First-principles data

* Si2GeSn (space group P3m1), substitutional gallium on the silicon site (next to 1 Si and 3 Sn), site fraction 1/18: HSE06 hybrid DFT (remark: doubtful) net μ_spin per cell 2.995 μB
* K4HgP2 (space group R-3m), (11-20) surface plane, 5.6 Å thick layer: DFT (PBEsol) E_surf 0.25 J/m²
* MgHg2SeTe2 (space group P3m1), Ag substituting for Hg (next to 3 Se and 1 Te), 25% Ag: r2SCAN meta-GGA unit-cell edge length a 4.496 Å, lattice constant c 10.93 Å, average distance from the dopant site to its 4 nearest neighbors 2.689 Å, relative change in volume per atom -2.672 %
* GeSiO4 (space group Cc): HSE06@PBE theoretical energy band gap 6.20 eV
* β-Al2TiO5: DFT-LDA theoretical energy band gap 2.98 eV
* rhombohedral Bi, (0001) surface plane, 15.5 Å thick layer: DFT (PBEsol) theoretical energy band gap 0.00 eV [lab value: bulk Bi (R-3m): smallest direct gap = 0.01 eV (semimetal, gap at L point, approximate)]
* ZrTi2N3 (space group P-3m1), substitutional manganese on the titanium site, site fraction 1/8: DFT (PBE) substitution energy E_sub 3.37 eV
* delta-Pd2Al3 (space group P-3m1), substitutional gallium on the aluminum site (6-fold site), site fraction 1/18: r2SCAN meta-GGA substitution energy E_sub 0.48 eV
* PdPt5GeSi5 (space group P4mm): DFT (PBE) D(E) averaged from about 0.4 eV below to about 0.4 eV above EF 0.173 states/eV per atom
* Ta3MoO6 (space group R3): r2SCAN meta-GGA calculated density 10.78 g/cm³, average nearest-neighbor distance ⟨dNN⟩ 2.093 Å, unit-cell edge length a 4.850 Å, lattice constant c 16.67 Å, average nearest-neighbor distance around Ta (CN = 6) 2.117 Å
* Zn3CdSn2O8 (space group Pm): MACE-MPA-0 (machine-learned potential) formation energy per atom -1.57 eV/atom
* SnGePCl (space group Pmn21), atomically thin sheet, number of layers: 1: DFT-LDA IP 5.65 eV
* MgZnSe2 (space group P3m1), substitutional antimony on the selenium site (next to 4 Mg), site fraction 1/16: HSE06+D3(BJ) theoretical max. energy gap near EF 0.952 eV, theoretical gap between the highest occupied and lowest unoccupied levels 0.000 eV, net μ_spin per cell 1 μB, largest local magnetic moment (spin contribution) 0.344 μB
* BeNi3Al2 (space group Cmmm), (010) surface, 18.0 Å film: PW91 (remark: doubtful: it includes the strain energy of another functional's geometry) E_surf 1.57 J/m²
* LiMnO2 (space group P2/c), neutral lithium-on-manganese antisite, 32-site supercell: DFT (PBE) (remark: doubtful) net μ_spin per cell 1.999 μB
* KNaPbN2 (space group P-4m2): DFT (PBE) D(E) averaged from about 0.4 eV below to about 0.4 eV above EF 0.319 states/eV per atom
* Ca3BN3 (space group P4/mmm), (110) surface plane, 5.1 Å thick layer: DFT (PBE) electron affinity 2.02 eV
* inverse spinel MgGa2O4 (space group Imma), neutral magnesium vacancy defect, 28-site supercell: DFT (PBEsol) net μ_spin per cell 2 μB, largest local magnetic moment (spin contribution) 0.307 μB
* Heusler TiFe2Sn (space group Fm-3m), Nb substituting for Ti, 25% Nb: MS2 D(E) averaged from about 0.4 eV below to about 0.4 eV above EF 0.340 states/eV per atom, spin polarisation in the vicinity of the Fermi level 83.11 %, net μ_spin per cell 0.960 μB, largest local magnetic moment (spin contribution) 0.185 μB
* CdInAlO4 (space group Cm), neutral aluminum-on-indium antisite, (11-20) biaxial strain ε = -1.6% (indexed on the ordered crystal's axes), 28 atoms per cell, elemental reference states: DFT-LDA (remark: doubtful: it includes the strain energy of another functional's geometry) energy of formation -2.55 eV
* In2Ga (space group I4/mmm): DFT (PBEsol) formation energy per atom 0.02 eV/atom
* WMoO6 (space group P4cc), substitutional vanadium on the tungsten site, site fraction 1/4: HSE03 theoretical max. energy gap near EF 0.278 eV, theoretical gap between the highest occupied and lowest unoccupied levels 0.278 eV, largest local magnetic moment (spin contribution) 0.233 μB
* GaNbO4 (space group I-4m2), (100) surface plane, 5.7 Å thick layer: r2SCAN meta-GGA E_surf 0.90 J/m²
* GeBi2Te4, Pb substituting for Bi in a sheet, under +1% of biaxial strain in its plane, 1 in 8: HSE06 hybrid DFT (remark: doubtful) net μ_spin per cell 0.500 μB, largest local magnetic moment (spin contribution) 0.034 μB